clean (010)-oriented β-Ga<sub>2</sub>O<sub>3</sub> slab, ligand transfer O* + MoF6 → O-MoF5* + F*, which hands F to a top Ga atom (originally bonded to 3 O), 1.37 nm² cell / r2SCAN+rVV10 (remark: the surface is metastable, as it has a lower form) / r(F–Ga) for the newly formed bond, product: 1.74 Å / r(Mo–O) for the newly formed bond, product: 1.85 Å